Simulation summary

Ni5HfSc4 in P4/mmm; r2SCAN meta-GGA; V/N 15.7 A^3/atom
WTaSi in P-62m; PET-OMat-S (machine-learned potential); V/N 15.5 A^3/atom
MnMoV6 in Cmmm; DFT (PBEsol); V/N 12.8 A^3/atom
Co5Ir7 in Cmmm; PET-OMat-S (machine-learned potential); V/N 13.0 A^3/atom
ordered Hg0.25Zn0.75S in P3m1; HSE06 hybrid DFT; V/N 21.4 A^3/atom
Ga2Hf4S in P-1; r2SCAN meta-GGA; V/N 18.6 A^3/atom
PtPdCo2 in P-1; PET-OMat-S (machine-learned potential); V/N 13.4 A^3/atom
Ba2Sr2P2O in I4/mmm; DFT-LDA; V/N 26.7 A^3/atom
Pt3NbTi2 in Imma; DFT (PBEsol); V/N 15.3 A^3/atom
GaZn2PN4 in I-4; r2SCAN meta-GGA; V/N 10.6 A^3/atom
YLaNa2TeS3 in Pm; PET-OMat-S (machine-learned potential); V/N 26.8 A^3/atom
AuPd2RhMg4 in R-3m; PET-OMat-S (machine-learned potential); V/N 16.3 A^3/atom
SrInSnH in P3m1; AM05; V/N 24.0 A^3/atom
ZnNiAs in P4/nmm; DFT (PBEsol); V/N 14.1 A^3/atom
Sr3Bi2 in P-3m1; DFT-LDA; V/N 37.6 A^3/atom
In3YLa2Se4S2 in P-1; r2SCAN meta-GGA; V/N 29.9 A^3/atom